compound, space group, system, method, remark, result
In5GaAs5P, "Pm, no. 6", -, MACE-MPA-0+D3(BJ) (machine-learned potential), -, formation energy from the elements -0.20 eV atom⁻¹
ZnGeN2(11-20) surface, "R3m, no. 160", 4.8 Å film, MACE-MPA-0+D3(BJ) (machine-learned potential), -, surface energy γ 1.57 J m⁻²
Ga3Ge2, "R-3m, no. 166", -, DFT (PBE), -, mean atomic volume 19.2 Å³/atom
CaBe2Ge2, "Cmme, no. 67", "Ga at the Ge position (5-fold site), 1 in 12", PBE+D3(BJ), doubtful: it includes the strain energy of another functional's geometry, substitutional energy 0.57 eV
Pb6SeTe5, "P-1, no. 2", "As at the Te position (site 2 of 3), 1 in 10", DFT (PBE), -, substitutional energy 1.25 eV
Ni3Sn4, C2/m, "(001) surface, 10.0 Å film", DFT (PBEsol), -, mean nearest-neighbour (NN) spacing 2.535 Å; slab thickness d between the centres of the outermost atoms 8.109 Å; closest atom–atom distance 2.465 Å
CdSe2O5(001) surface, "C2/c, no. 15", 7.8 Å film, DFT (PBEsol), -, calculated direct band gap 3.209 eV
InAlGa2O6, "P1, no. 1", -, mBJ, -, calculated maximum gap around the Fermi energy 4.041 eV; calculated HOMO-LUMO gap 4.041 eV